First-principles data

crystal & space group & method & formation energy per atom [eV atom⁻¹] \\
\hline
Mg5ZnS4Te2 & P3m1 & WC & -1.07 \\
WSb2 & I4/mcm & PET-OMAD-S (machine-learned potential) & 0.30 \\